First-principles data

DFT (r2SCAN) gives an O atom (bonded to 1 In, 1 Ga and 1 Zn; 3.03 Å from the defect) at an O vacancy holding one H (charge +1; as H on metal; the missing O was bonded to 1 In and 2 Ga; nearest metals Ga at 1.6 Å, Ga at 2.8 Å, In at 2.8 Å, In at 2.9 Å and Zn at 3.2 Å) in In-Ga-Zn oxide (amorphous, 1:2:1 metal atomic ratio) (remark: such values missed their lab check; a learned potential made the glass) an oxygen-17 quadrupolar coupling C_Q of 5.28 MHz and an asymmetry parameter η of the electric field gradient tensor of 0.57.

LAK on r2SCAN geometries predicts that an O atom (bonded to 3 Ga; 2.58 Å from the defect) at interstitial H (charge -1; as H on metal; nearest metals Ga at 1.6 Å, Ga at 1.8 Å, Ga at 2.8 Å, Ga at 2.9 Å and Ga at 3.0 Å) in amorphous-phase Ga2O3 (remark: such values missed their lab check; a learned potential made the glass; usually not the lowest form at this charge) has an oxygen-17 quadrupolar coupling C_Q of 5.98 MHz.

DFT (r2SCAN) predicts that an O atom (bonded to 1 In and 2 Ga at 1.83 to 2.29 Å) in amorphous ternary oxide containing indium and gallium in a mole ratio of 1 to 2 (defect-free, melt-quenched sample 7) (remark: such values missed their lab check; a learned potential made the glass) has an oxygen-17 quadrupolar coupling C_Q of 6.28 MHz and an asymmetry parameter η of the electric field gradient tensor of 0.29.

DFT (r2SCAN) predicts that an O atom (bonded to 2 In and 1 Ga; 2.80 Å from the defect) at an O vacancy holding one H (charge -1; as H on metal; the missing O was bonded to 1 In and 2 Ga; nearest metals Ga at 1.3 Å, Ga at 1.8 Å, In at 2.4 Å, Ga at 3.1 Å and Ga at 3.6 Å) in amorphous ternary oxide containing indium and gallium in a mole ratio of 1 to 5 (remark: such values missed their lab check; a learned potential made the glass; the structure isn't a minimum in HSE06; it may ionize in a larger cell; metals trap two of the electrons, and in HSE06 such forms are almost never as stable as charge +1) has an oxygen-17 quadrupolar coupling C_Q of 5.99 MHz and an asymmetry parameter η of the electric field gradient tensor of 0.49.

DFT (r2SCAN) gives an O atom (bonded to 2 Ga and 1 Zn; 3.46 Å from the defect) at an O vacancy (charge +2; the missing O was bonded to 3 Ga; nearest metals Ga at 2.3 Å, Ga at 2.4 Å, Ga at 2.7 Å, Zn at 2.9 Å and Ga at 3.1 Å) in amorphous Ga-Zn oxide (Ga:Zn = 2:1) (remark: such values missed their lab check; a learned potential made the glass; includes a lasting rearrangement of the glass) an oxygen-17 quadrupolar coupling C_Q of -6.52 MHz and an asymmetry parameter η of the electric field gradient tensor of 0.68.

DFT (r2SCAN) predicts that an O atom (bonded to 2 In and 2 Zn at 2.04 to 2.16 Å) in amorphous In-Ga-Zn oxide (In:Ga:Zn = 2:1:3) (defect-free, quenched sample 5) (remark: such values missed their lab check; a learned potential made the glass) has an oxygen-17 quadrupolar coupling C_Q of 3.43 MHz and an asymmetry parameter η of the electric field gradient tensor of 0.66.

DFT (r2SCAN) gives an O atom (bonded to 2 In and 2 Zn; 2.89 Å from the defect) at an O vacancy (charge +2; the missing O was bonded to 4 Zn; nearest metals Zn at 2.0 Å, Zn at 2.1 Å, Zn at 2.3 Å, Zn at 2.5 Å and Zn at 3.5 Å) in amorphous ternary oxide containing indium and zinc in a mole ratio of 1 to 2 (remark: such values missed their lab check; a learned potential made the glass; includes a lasting rearrangement of the glass) an oxygen-17 quadrupolar coupling C_Q of -2.11 MHz and an asymmetry parameter η of the electric field gradient tensor of 0.64.

LAK on r2SCAN geometries gives an O atom (bonded to 2 In, 1 Ga and 1 Zn; 3.47 Å from the defect) at an O vacancy (charge +2; the missing O was bonded to 3 In and 1 Zn; nearest metals In at 2.2 Å, In at 2.4 Å, Zn at 2.7 Å, In at 2.7 Å and Zn at 2.9 Å) in amorphous In-Ga-Zn oxide (In:Ga:Zn = 3:1:1) (remark: such values missed their lab check; a learned potential made the glass; the sign means little, as η is near 1) an oxygen-17 quadrupolar coupling C_Q of 1.97 MHz.

HSE06 on r2SCAN geometries gives an O atom (bonded to 3 In at 2.03 to 2.16 Å) in In-Ga-Zn oxide (amorphous, 10:1:1 metal atomic ratio) (defect-free, melt-quenched sample 6) (remark: such values missed their lab check; a learned potential made the glass) an oxygen-17 quadrupolar coupling C_Q of 4.41 MHz.

HSE06 on r2SCAN geometries predicts that an O atom (bonded to 4 Zn; 3.58 Å from the defect) at an O vacancy holding one H (charge -1; as H on metal; the missing O was bonded to 4 Zn; nearest metals Zn at 1.7 Å, Zn at 1.8 Å, Zn at 1.9 Å, Zn at 2.1 Å and Zn at 3.2 Å) in amorphous ternary oxide containing indium and zinc in a mole ratio of 1 to 5 (remark: such values missed their lab check; a learned potential made the glass; it may ionize in a larger cell; metals trap two of the electrons, and in HSE06 such forms are almost never as stable as charge +1) has an oxygen-17 quadrupolar coupling C_Q of -1.77 MHz.

HSE06 on r2SCAN geometries predicts that an O atom (bonded to 3 Ga at 1.88 to 1.89 Å) in In-Ga-Zn oxide (amorphous, 2:3:1 metal atomic ratio) (defect-free, melt-quenched sample 3) (remark: such values missed their lab check; a learned potential made the glass) has an oxygen-17 quadrupolar coupling C_Q of 5.77 MHz.

LAK on r2SCAN geometries gives an O atom (bonded to 2 Ga and 1 Zn; 3.44 Å from the defect) at interstitial H (charge -1; as a hydroxyl; nearest metals Zn at 2.5 Å, Ga at 2.5 Å, Ga at 2.6 Å, Ga at 2.6 Å and Ga at 2.8 Å) in amorphous ternary oxide containing gallium and zinc in a mole ratio of 5 to 1 (remark: such values missed their lab check; a learned potential made the glass; metals trap two of the electrons) an oxygen-17 quadrupolar coupling C_Q of 5.04 MHz.

HSE06 on r2SCAN geometries gives an O atom (bonded to 1 Ga and 2 Zn; 2.13 Å from the defect) at an O vacancy holding two H (charge +2; as one H on metal and a hydroxyl; the missing O was bonded to 2 Ga and 1 Zn; nearest metals Ga at 1.5 Å, Zn at 2.4 Å, Ga at 2.5 Å, Zn at 3.1 Å and Zn at 3.3 Å) in amorphous Ga-Zn oxide (Ga:Zn = 1:1) (remark: such values missed their lab check; a learned potential made the glass) an oxygen-17 quadrupolar coupling C_Q of 4.29 MHz.

HSE06 on r2SCAN geometries gives an O atom (neighbours Ga at 1.91 Å (which has 5 O), In at 2.04 Å (5 O), In at 2.07 Å (5 O); 3.92 Å from the defect) at an O vacancy (charge +2; the missing O was bonded to 3 In and 1 Ga; nearest metals Ga at 1.8 Å, In at 2.1 Å, In at 2.1 Å, In at 2.6 Å and Ga at 3.8 Å) in amorphous In-Ga oxide (In:Ga = 2:1) (remark: such values missed their lab check; a learned potential made the glass; includes a lasting rearrangement of the glass) an oxygen-17 quadrupolar coupling C_Q of 5.37 MHz and an asymmetry parameter η of the electric field gradient tensor of 0.72.

DFT (r2SCAN) gives an O atom (bonded to 1 In, 1 Ga and 1 Zn; 3.45 Å from the defect) at an O vacancy holding two H (charge +2; as one H on metal and a hydroxyl; the missing O was bonded to 2 In and 2 Ga; nearest metals Ga at 1.7 Å, In at 2.3 Å, In at 2.4 Å, Ga at 2.6 Å and In at 3.5 Å) in In-Ga-Zn oxide (amorphous, 3:2:1 metal atomic ratio) (remark: such values missed their lab check; a learned potential made the glass) an oxygen-17 quadrupolar coupling C_Q of 4.58 MHz and an asymmetry parameter η of the electric field gradient tensor of 0.89.

DFT (r2SCAN) gives an O atom (bonded to 2 In and 2 Ga; 2.88 Å from the defect) at an O vacancy (charge +2; the missing O was bonded to 2 In and 1 Ga; nearest metals In at 2.5 Å, Ga at 2.6 Å, In at 2.6 Å, In at 3.2 Å and In at 3.5 Å) in In-Ga-Zn oxide (amorphous, 4:1:1 metal atomic ratio) (remark: such values missed their lab check; a learned potential made the glass) an oxygen-17 quadrupolar coupling C_Q of -2.43 MHz and an asymmetry parameter η of the electric field gradient tensor of 0.14.